Computed values

## KScS2 [R-3m, rhombohedral]
r2SCAN+rVV10 results
shear modulus μ: 36 GPa
modulus of elasticity in tension: 89 GPa

## Sb2AsSe [Cm, monoclinic]
r2SCAN+rVV10 results
shear modulus μ: 15 GPa
modulus of elasticity in tension: 40 GPa

## K2HfReO6 [P-6m2, hexagonal]
r2SCAN+rVV10 results
shear modulus μ: 43 GPa
modulus of elasticity in tension: 114 GPa

## FeV2O6 [P21/c, monoclinic]
r2SCAN+U results
shear modulus μ: 26 GPa
modulus of elasticity in tension: 65 GPa

## ReCuAl2 [P4/mmm]
r2SCAN meta-GGA results
shear modulus μ: 97 GPa
modulus of elasticity in tension: 249 GPa

## Mg3H4O [P3m1, trigonal]
r2SCAN+rVV10 results
shear modulus μ: 24 GPa
modulus of elasticity in tension: 58 GPa

## MgIr8Al7 [P4/mmm, tetragonal]
r2SCAN meta-GGA results
shear modulus μ: 142 GPa
modulus of elasticity in tension: 355 GPa

## Zr4Ni4GaGe2As [R3m, rhombohedral]
r2SCAN meta-GGA results
shear modulus μ: 81 GPa
modulus of elasticity in tension: 205 GPa